DFT results

Crystal; Symmetry; Case; Functional; Remark; Result
GaAs; F-43m; B on Ga's site at the perfect screw dislocation, Burgers vector 1/2⟨110⟩, line along ⟨110⟩, core structure: glide set, reconstructed with a double period, one defect per 16.0 Å of line; HSE06 on r²SCAN geometries; not checked against measurements; "most stable charge state (at the core, Fermi level at mid-gap) 0.00 e; most stable charge state (in the bulk, Fermi level at mid-gap) 0.00 e; transition level above the bulk valence band (+2/0, at the core) 0.25 eV; transition level above the bulk valence band (0/-2, at the core) 1.02 eV"
an extra Co atom in phosphosilicate glass with one P to eight Si; -; Fermi level at mid-gap; r²SCAN+rVV10 on r²SCAN geometries; "not checked against measurements; the glass is a bond-switching model"; most stable charge state 1 e
C; Fd-3m; interstitial B at the 30° Shockley partial, Burgers vector 1/6⟨112⟩, line along ⟨110⟩, glide plane (111), core structure: glide set, with its core atoms paired along the line, one defect per 10.1 Å of line; HSE06 on r²SCAN geometries; not checked against measurements; "most stable charge state (at the core, Fermi level at mid-gap) 0.00 e; most stable charge state (in the bulk, Fermi level at mid-gap) -1 e; transition level above the bulk valence band (+1/0, at the core) 1.72 eV; transition level above the bulk valence band (0/-1, at the core) 2.80 eV; transition level above the bulk valence band (-1/-2, at the core) 3.60 eV; transition level above the bulk valence band (+1/0, in the bulk) 1.15 eV"
GaSb; F-43m; Si on Sb's site at the Ga core of the 90° Shockley partial, Burgers vector 1/6⟨112⟩, line along ⟨110⟩, glide plane (111), core structure: glide set, with the double-period reconstruction, one defect per 17.3 Å of line; HSE06 on r²SCAN geometries; "not checked against measurements; an electronic state is unsure"; "most stable charge state (at the core, Fermi level at mid-gap) -1 e; most stable charge state (in the bulk, Fermi level at mid-gap) -1 e"
an extra Mo atom in amorphous TiSi2O6; -; Fermi level at mid-gap; r²SCAN+rVV10 on r²SCAN geometries; "not checked against measurements; a learned potential made the glass; a higher charge may be more stable"; most stable charge state 2 e
interstitial Ni in amorphous La2O3; -; Fermi level at mid-gap; r2SCAN; "not checked against measurements; a learned potential made the glass"; most stable charge state 1 e
interstitial Y atom in a-SiOₓ (x = 1.5); -; Fermi level at mid-gap; DD-PBE0 on r²SCAN geometries; "not checked against measurements; the glass is a bond-switching model"; most stable charge state 1 e
La-atom interstitial in amorphous SiCN:H film material with hydrogen concentration of 21 at.%; -; Fermi level at mid-gap; r²SCAN+rVV10 on r²SCAN geometries; "not checked against measurements; the glass is a bond-switching model; the guest binds to a flaw of the glass in some cells"; most stable charge state 1 e
Si; Fd-3m; interstitial Pd at the Lomer edge dislocation, Burgers vector 1/2⟨110⟩, line along ⟨110⟩, glide plane (001), core structure: 5/7 ring, one defect per 15.4 Å of line; HSE06 on r²SCAN geometries; "not checked against measurements; the crystal between the cell's cores is strongly sheared"; "most stable charge state (at the core, Fermi level at mid-gap) 0.00 e; most stable charge state (in the bulk, Fermi level at mid-gap) 0.00 e"
single Ta atom inserted into an amorphous SiN:H network with 20 at.% H; -; Fermi level at mid-gap; DD-PBE0 on r²SCAN geometries; "not checked against measurements; the glass is a bond-switching model"; most stable charge state 1 e
an extra Li atom in amorphous TeO2; -; Fermi level at mid-gap; HSE06 on r²SCAN geometries; "not checked against measurements; a learned potential made the glass"; most stable charge state 1 e
interstitial Rh in amorphous CaMgSi2O6; -; Fermi level at mid-gap; HSE06 on r²SCAN geometries; "not checked against measurements; a learned potential made the glass"; most stable charge state 1 e